First-principles data

We ran TASK on the N-decorated V_O near the interface of amorphous Al$_2$O$_3$ on ZnO(11$\bar{2}$0) (0.5 Å from interface 1 on the ZnO side) (remark: one site in one model; a metastable level in HSE06; the same calculation in HSE06 missed its lab check) and found that its transition level above valence band of ZnO (0/-1) is 0.23 eV.